Simulation summary

Ba2LaPaO6 in Fm-3m by r2SCAN -> magnetic moment 0.0 μB/atom
calcite-type aluminum orthoborate in R3̄c by r2SCAN+D4 -> magnetic moment 0.0 μB/atom
tetragonal sodium thioantimonate (Na₃SbS₄) in I4̄2m by r2SCAN+rVV10 -> shear modulus 5 GPa, Young's modulus 15 GPa
cotunnite-type stannous chloride in Pnma by r2SCAN+rVV10 -> density 4.01 g/cm³, cohesive energy 3.25 eV/atom [measured: density = 3.95 g/cm³ (orthorhombic, 298 K), cohesive energy = 3.14 eV per atom (298 K)]
orthorhombic UNi₃O₆ in Cmc2₁ by r2SCAN+rVV10 -> magnetic moment 0.0 μB/atom
cubic Mn₃Ni₄LaO₁₂ in Im3̄ by r2SCAN (remark: the magnetic order is undecided) -> magnetic moment 0.4 μB/atom
TiBe2C2 in P-3m1 by r2SCAN+rVV10 -> magnetic moment 0.0 μB/atom
cubic RhLi₂Sb in F4̄3m by r2SCAN -> magnetic moment 0.0 μB/atom
Rb4PdZnSb2 in C2/m by HSE06 -> calculated band gap 1.6 eV
VPd2 in Immm by r2SCAN -> formation energy -0.3 eV/atom
rhombohedral Be₁₄C₅N₃ in R3̄m by r2SCAN -> volume 7 Å³/atom
cubic LuLiK₂Cl₆ in Fm3̄m by r2SCAN+rVV10 -> shear modulus 15.3 GPa, Young's modulus 39 GPa
monoclinic TlAs in P2₁/c by r2SCAN+rVV10 -> shear modulus 5 GPa, Young's modulus 14 GPa
rhombohedral CdK₄As₂ in R3̄m by PBE -> density 2.51 g/cm³, energy above competing phases -60 meV/atom, cohesive energy 1.89 eV/atom
monoclinic Fe₂Y₂B₂C in C2/m by r2SCAN -> density 5.74 g/cm³, energy above competing phases 39 meV/atom, cohesive energy 5.75 eV/atom, states at Fermi level 0.32 per eV per atom
trigonal Au₃TlS₂ in P3̄m1 by HSEsol -> formation energy -0.1 eV/atom
NaBaFe2O6 in C2/m by r2SCAN -> calculated least direct gap 0.23 eV
hexagonal GaPtPa in P6̄2m by r2SCAN (remark: the magnetic order is undecided) -> magnetic moment 0.3 μB/atom
CaCu3Co4O12 in Im-3 by r2SCAN+U -> volume 9 Å³/atom
HfO2 in P63/mmc by PBE -> formation energy -2.8 eV/atom [measured: HfO2 (phase not stated): formation enthalpy = -1113.7 kJ/mol]
tetragonal Rh₂Sr₃O₅Cl₂ in I4/mmm by r2SCAN -> largest atomic moment 0.67 μB, magnetisation 0.00 T, size of the spin polarisation at Fermi level 0.0 %, lead of parallel spins over the best other order 0.0 meV per magnetic atom
orthorhombic FeCs₃O₄ in Pnma by r2SCAN+U (remark: the magnetic order is undecided) -> magnetic moment 0.0 μB/atom
hexagonal MoBe₂N₃ in P6₃/mmc by r2SCAN (remark: the magnetic order is undecided) -> magnetic moment 0.1 μB/atom
Cs2LiCo(CN)6 in Fm-3m, no spin by r2SCAN+rVV10 -> shear modulus 10 GPa, Young's modulus 26 GPa
LaFeI5Br in P1 by r2SCAN+rVV10 -> formation energy -1.0 eV/atom
monoclinic Hg₃Tl₂Se₃S in C2 by HSE06 -> calculated least direct gap 2.07 eV
bischofite (MgCl₂·6H₂O) by r2SCAN+D3 -> magnetic moment 0.0 μB/atom
tetragonal HgCs₃Cl₅ in I4/mcm by HSE06 -> calculated band gap 4.0 eV
hexagonal Fe₂Ni₃TeO₉ in P6₃cm, transition: Curie by r2SCAN fit to orders, Monte Carlo -> Curie temperature by the fit to orders 251 K
Li5Ir2Ga3 in R-3m by r2SCAN -> magnetic moment 0.0 μB/atom
CaSbS2Br in C2/m by rev-vdW-DF2 -> magnetic moment 0.0 μB/atom
monoclinic GaRa₂F₇ in C2/m by r2SCAN+rVV10 -> volume 17 Å³/atom